DFT results

third activated complex of the reaction in which H3PO4 splits the zirconium–oxygen bond of Zr(OH)F2-OZr(OH)3 (a cluster mimicking ZrO2) in aqueous solution, 3 further explicit waters, etchant at 1 mol/L, a path on which the metal first binds the new group; at this point: Zr-O forms
functional: ωB97M-V/SMD//B3LYP-D4
Zr-O Wiberg bond order (bond to the leaving group): 0.51
intrinsic atomic orbital charge on the central Zr: 1.89 e
intrinsic atomic orbital charge on the leaving O: -0.82 e
Zr-O Wiberg bond order (forming bond): 0.07

wet chemical oxidation of the Si-Si bond of SiH2(OH)-SiH3 (Si cluster model) with aqueous H2SO5, 1 mol dm⁻³ preassociated etchant, 3 further water molecules treated explicitly, oxidation in more than one elementary step
functional: LC-ωPBE-D3(BJ)/SMD//B3LYP-D4
remark: this method missed its lab check
Gibbs energy of the reactant complex relative to the separated reactants (25 °C): 15.4 kJ/mol
Gibbs energy of the first transition state relative to the separated reactants (Si-O forms and H transfer, 25 °C): 61.7 kJ/mol
Gibbs energy of the intermediate relative to the separated reactants (adduct, 25 °C): 46.4 kJ/mol
Gibbs energy of the second transition state relative to the separated reactants (Si-O forms, Si-Si breaks, O-O breaks and 2 H transfers, 25 °C): 103.7 kJ/mol
Gibbs energy of the product complex relative to the separated reactants (25 °C): -517.2 kJ/mol

Hf0.25Zr0.75O2:Ti (3.12 cat%) in the monoclinic P21/c phase, zero external stress, random alloy modelled by one Zr24Hf7TiO64 SQS
functional: r2SCAN+rVV10
remark: not checked against measurements
mean optical permittivity: 4.88

rearranged form of bare monoclinic ZrO2(001), after replacing 11.2 O per nm² by 2 F each, removal of one surface atom as ZrF4(g), 1.07 nm² cell
functional: RPBE//r2SCAN+rVV10
remark: not checked against measurements; a rebuilt layer, which a real surface needn't reach; an upper bound
removal energy (at the easiest site found, with any ligands taken from the surface): 2.60 eV

one additional Cl atom incorporated in an amorphous Ir45Ta55 matrix, in one cell, at the highest saddle of the easiest endless path, with nearby atoms Ta 2.33, Ta 2.36, Ta 2.38, Ta 2.46, Ir 2.51 Å away
functional: DFT-r2SCAN
remark: a learned potential made the glass; no mode is imaginary here, as the unstable one also moves the host
vibrational frequency of Cl in the fixed host (lowest of three modes): 82 cm⁻¹
vibrational frequency of Cl in the fixed host (middle of three modes): 357 cm⁻¹
vibrational frequency of Cl in the fixed host (highest of three modes): 404 cm⁻¹

InGaZnO4 (R3m) doped with hafnium to 4.9×10²⁰ atoms/cm³ (4% of the zinc sites), crystal with separate Ga and Zn layers, neutral dopants in a periodic supercell, undoped r2SCAN lattice parameters, without SOC
functional: TASK on r2SCAN geometries
remark: not checked against measurements
dopant scattering potential for electrons (rms matrix element times cell volume, between states 0.50 Å⁻¹ apart and 0.80 eV from the band edge): 77 eV Å³

Ga vacancy with added 3 H near the interface of Al2O3 on GaN(0001), interface 1 (Al2O3 on Ga-polar GaN(0001)), 3.4 Å into the GaN
functional: DFT-r2SCAN
remark: one site in one model; the defect moves or rebonds away from this site; includes a wider rearrangement of the stack; not checked against measurements
binding energy (positive if bound) relative to 3 free H atoms (charge +2 before and after): 11.02 eV
binding energy (positive if bound) relative to 3 free H atoms (charge +1 before and after): 13.62 eV
binding energy (positive if bound) relative to 3 free H atoms (Fermi level at the VBM of GaN): 10.42 eV
binding energy (positive if bound) relative to 3 free H atoms (Fermi level at mid-gap of GaN): 13.67 eV

GaN(10-10) + 6.1 H/nm² (adsorbed on the bare surface), reaction H(g) → H(surface), 0.99 nm² surface cell
functional: rev-vdW-DF2//r2SCAN+rVV10
remark: not checked against measurements
mean reaction energy (from zero up to this coverage): -3.31 eV

bare, unpassivated (101) surface of the anatase polymorph of TiO2, surface Ti atom (bonded to 5 O, and to N of the adsorbate; 0.3 Å below the adsorbate-free surface's top heavy atom) beside the adsorbed product of the step Ta(NMe2)5 → Ta(NMe2)4* + NMe2*, adsorption density 0.86 nm⁻²
functional: r2SCAN ΔSCF on r2SCAN+rVV10 geometries
remark: its lab check passed, but had no case like this; its calibration, in a metal, may not carry over; the product may have lower forms; less sure, as electrons probably drifted into a level that the hole pulls down; less sure for a transition metal in a compound
core-level Ti 2p3/2 binding energy (from the vacuum level of the adsorbate-free surface, calibrated to one measured line): 462.73 eV

third transition state in the aqueous cleavage of the Si-F bond of Si(OH)3-F by water, 6 further explicit waters, in pure water, associative path; at this point: Si-F breaks
functional: ωB97M-V/SMD//B3LYP-D4
Si-F Wiberg bond order (bond to the leaving group): 0.18
intrinsic atomic orbital charge on the central Si: 1.93 e
intrinsic atomic orbital charge on the leaving F: -0.72 e

α-cristobalite SiO2 (101) with silanol number αOH = 4.9 nm⁻² (single silanols), Si atom (in C3H9O5Si; bonded to 3 O, and to O of the surface) of the adsorbed product of the step O-SiMe(OMe)2* + O3 → O-Si(OMe)2(OOOMe)* (earlier: SiMe(OMe)3 binds at O-H and loses OMe as MeOH), adsorption density 0.61 nm⁻²
functional: HSE06 ΔSCF on r2SCAN+rVV10 geometries
remark: not checked against measurements; the product may have lower forms
core-level Si 2p3/2 binding-energy shift (relative to Si bonded to 3 O and C in gaseous SiMe(OMe)3): 1.32 eV

N_O defect near the interface of SiO2 with the polar faces of GaN, 2.0 Å from interface 2 into the amorphous SiO2, N-polar (000-1) GaN/SiO2 interface, site with 1 Ga + 1 Si neighbours
functional: DFT-HSE06
remark: one site in one model; this method missed its lab check; includes rebonding
vertical level above valence band of GaN (charge 0 to -1): 3.99 eV
relaxation energy after the vertical transition (charge 0 to -1): 2.02 eV
vertical level above valence band of GaN (charge -1 to 0): 0.90 eV
relaxation energy after the vertical transition (charge -1 to 0): 1.07 eV
mass-weighted displacement ΔQ between the charge states (0/-1): 13.6 amu^½ Å

amorphous Al2O3 surface with an OH density of 7.2 nm⁻², reaction O-H* + InMe3 → O-InMe2* + CH4 (first ligand exchange), 1.11 nm² surface cell
functional: r2SCAN+rVV10
remark: one patch of a glass that a learned potential made
Bader charge of the reacting H atom at the transition state: 0.46 e
Bader charge of the reacting In atom at the transition state: 1.40 e
Bader charge of the reacting C atom at the transition state: -0.47 e

a shorted capacitor of polar (Pca21) Hf0.5Zr0.5O2 (001) between Mo(110) electrodes, 8 cation planes thick, ordered alloy, bcc Mo strained to fit the film, abrupt single-domain model, polarization counted from cubic fluorite, polarized from bottom to top, with one added O atom between cation planes 5 and 6 from the bottom, one per 79 Å², neutral cell
functional: r2SCAN+rVV10
remark: not checked against measurements; the added atom left the layer that it was put in; the defect may be spread over several sites
number of electrons that the defect gives the bottom electrode's own atoms (Bader): -0.18
number of electrons that the defect gives the top electrode's own atoms (Bader): -0.33
Bader charge of the added O: -1.30 e

hafnium zirconate (space group Pc, #7), (C_{O} + Si_{Hf}) complex, polar o-phase, (001) planes stacked Hf/Zr/Hf/Zr, q = +2, O site with 2 × d(Hf–O) of 2.12–2.24 Å and 2 × d(Zr–O) of 2.15–2.26 Å
functional: DFT-r2SCAN
remark: such values missed their lab check
initial-state O 1s binding-energy shift from the perfect crystal (one atom 2.0 Å from the defect's centre, the lower in value of 2 sorts there): 1.44 eV
initial-state O 1s binding-energy shift from the perfect crystal (one atom 2.0 Å from the defect's centre, the higher in value of 2 sorts there): 1.55 eV
initial-state O 1s binding-energy shift from the perfect crystal (one atom 2.1 Å from the defect's centre): 0.46 eV
initial-state O 1s binding-energy shift from the perfect crystal (one atom 2.5 Å from the defect's centre, the lower in value of 2 sorts there): 0.51 eV
initial-state O 1s binding-energy shift from the perfect crystal (one atom 2.5 Å from the defect's centre, the higher in value of 2 sorts there): 0.58 eV
initial-state O 1s binding-energy shift from the perfect crystal (mean over 2 atoms 2.8 Å from the defect's centre): 0.46 eV

fluorinated wurtzite-phase ZnO(10-10) carrying 11.9 F/nm², Cl atom (in Cl3Zr; bonded to Zr) of reacted ZrCl4 (split into Cl3F2Zr (with F2 from the slab, on O and Zn) and Cl (on Zn)), adsorption density 0.75 nm⁻²
functional: PBEsol ΔSCF on r2SCAN+rVV10 geometries
remark: not checked against measurements; the surface is metastable, as it has a lower form; other products may be lower
core-level Cl 2p3/2 binding-energy shift (relative to Cl bonded to Zr in gaseous ZrCl4): -0.94 eV